DFT results

Formula & Symmetry & Case & Method & Remark & Result \\
\hline
AlN & No. 186 & wurtzite structure, in uniaxial strain normal to (0001), lateral lattice held & r²SCAN & - & normal stress σ along the in-plane [2-1-10] direction at the highest point of the stress-strain curve (σ > 0 in tension) 6.12 GPa; in-plane normal stress σ ⊥ [2-1-10] at σ_max (+ for tension) 6.12 GPa; smallest aluminum–nitrogen separation at maximum stress between atoms that were neighbours at zero strain 1.91 Å; maximum Al–N bond length at peak stress (bonds as defined in the unstrained crystal) 2.19 Å \\
hydrogen-covered silicon (001)-2×1 surface with its in-plane lattice parameter changed by −3.0% & - & reaction SiH2(g) + H* → SiH3* (insertion in a surface bond) at a surface Si atom, 2.22 nm² cell & r2SCAN+rVV10 & a structure isn't fully relaxed & ZPE correction to the adsorption energy of the unreacted adsorbed state 0.10 eV; zero-point vibrational energy (ZPVE) correction to the reaction energy of the product relative to the separated reactants 0.15 eV \\
single gas-phase pair of neutral V and Ba atoms & - & lowest electronic state found, relative to the separate atoms & scalar-relativistic ωB97M-V & not checked against measurements & pair potential V(r) at r = 1.3 Å 48.39 eV; pair potential V(r) at r = 1.4 Å 32.02 eV; pair potential V(r) at r = 1.5 Å 21.18 eV; pair potential V(r) at r = 1.6 Å 13.93 eV; pair potential V(r) at r = 1.8 Å 5.885 eV; pair potential V(r) at r = 2 Å 2.257 eV \\
zinc-blende GeSi & F-43m & interstitial F, ordered model, charge -1, no free-carrier scattering & HSE06 (partly with r2SCAN force constants) + T-matrix and Boltzmann transport & the same calculation in r2SCAN missed its lab check on dopants that give free carriers; the real, disordered material conducts heat much less well & kL (300 K, defect conc. 1e17 cm⁻³) 133 W/(m·K); κph (T = 300 K, n_def = 1 × 10¹⁸ cm⁻³) 132 W/(m·K); κL at 300 K with 1 × 10¹⁹ defects/cm³ 125 W/(m·K); lattice thermal conductivity κL (300 K, 1e20 defects/cm³) 90.3 W/(m·K); lattice part of the thermal conductivity at 300 K with 1 × 10²¹ defects per cm³ 40.6 W/(m·K) \\